[Boltzmann equation in PET-MAD, on a structure that the potential relaxed and DFT didn't] orthorhombic Li3Sr2Cu2N3 (space group Cmmm, no. 65), temperature: 300: orientationally averaged κ_ph at room temperature from the BTE with MLIP force constants = 10.12 W m⁻¹ K⁻¹, BTE-calculated κ_latt in the direction of easiest heat flow at room temperature (ML interatomic potential) = 19.27 W m⁻¹ K⁻¹, MLIP-BTE phonon thermal conductivity at room temperature, minimised over all directions = 3.27 W m⁻¹ K⁻¹, lattice thermal conductivity anisotropy ratio κ_max/κ_min at room temperature (BTE, machine-learned potential) = 5.89, MLIP-BTE average κ_lat at room temperature with no isotope scattering = 10.40 W m⁻¹ K⁻¹, average phonon linewidth as a percentage of frequency at room temperature from a BTE calculation with a machine learning potential (MLP) = 2.0 %